{"compound": "SiH3 adsorbed on bare cubic TaN(100), distorted", "system": "coverage 0.65 per nm², intact", "method": "RPBE", "remark": "the thin slab distorts; the surface is metastable, as it has a lower form; at best metastable, as a reacted form is lower in r2SCAN+rVV10", "shortest bond from adsorbate Si to surface Ta [Å]": 2.63}
{"compound": "cyclic CH(SiCl2)CHCHCHCH adsorbed on Si-terminated TaSi2(10-12)", "method": "rev-vdW-DF2", "shortest bond from adsorbate Si to surface Ta [Å]": 2.66, "shortest bond from adsorbate Si to surface Si [Å]": 2.92, "shortest bond from adsorbate Cl to surface Ta [Å]": 2.69, "shortest bond from adsorbate C to surface Si [Å]": 1.93, "shortest bond from adsorbate C to surface Ta [Å]": 2.77, "longest Cl-Si bond length within the adsorbate [Å]": 2.25}
{"compound": "(dimethylamino)silane on clean Ta(110)", "system": "molecular adsorbate, areal density 0.81 nm⁻²", "method": "r2SCAN+rVV10", "remark": "at best metastable, as a reacted form is lower in r2SCAN+rVV10", "shortest bond from adsorbate Si to surface Ta [Å]": 2.63, "shortest bond from adsorbate N to surface Ta [Å]": 2.26, "shortest bond from adsorbate H to surface Ta [Å]": 1.89, "largest change in Si-H bond length on adsorption [Å]": 0.214, "largest change in Si-N bond length on adsorption [Å]": 0.156, "largest change in C-N bond length on adsorption [Å]": 0.032}